First-principles data

H–Mn pair (neutral atoms, isolated), lowest electronic state found, relative to the separate atoms by scalar-relativistic CCSD(T) (remark: not checked against measurements) => interaction energy at a separation of 0.6 Å 35.87 eV, interaction energy at a separation of 0.7 Å 20.92 eV, interaction energy at a separation of 0.8 Å 12.37 eV, interaction energy at a separation of 0.9 Å 7.141 eV, interaction energy at a separation of 1 Å 3.853 eV
amorphous phase of In-Ga-Zn-O with 1:1:4 cation stoichiometry, In atom (neighbours O at 2.02, 2.05 and 2.07 Å; nearest metal Zn at 3.10 Å; 1.91 Å from the defect) with the most spin in its sphere at an O vacancy (charge +1; the missing O was bonded to 1 In and 2 Zn; nearest metals Zn at 1.8 Å, In at 1.9 Å, Zn at 1.9 Å, Zn at 2.9 Å and In at 3.0 Å) by LAK on r²SCAN geometries (remark: not checked against measurements; a learned potential made the glass; the isotropic part lacks core polarization; this form is never the stable one in HSE06) => A_iso(¹¹⁵In) 1149 MHz, ¹¹⁵In hyperfine coupling tensor principal component (smallest in magnitude) 1077 MHz, principal value of A(¹¹⁵In) with the second-largest magnitude 1078 MHz, strongest principal hyperfine coupling to the indium-115 nucleus 1292 MHz
GaAs (F-43m) with Ge on 6.25% of the Ga sites (1.4×10²¹ cm⁻³), periodic array of neutral dopants, at the undoped r2SCAN lattice by DFT (r2SCAN) (remark: not checked against measurements; rough, as the carriers share unlike valleys) => theoretical band gap change due to dopant-induced lattice strain alone -0.089 eV
AlN(10-10), with one NH2 on each top Al and one H on each top N, after replacing 1.1 NH2 per nm² by F, 0.93 nm² cell by r²SCAN+rVV10 => valence band edge of the top half of the slab, referenced to the vacuum level -5.55 eV, LUMO level of the upper half of the slab relative to vacuum -1.11 eV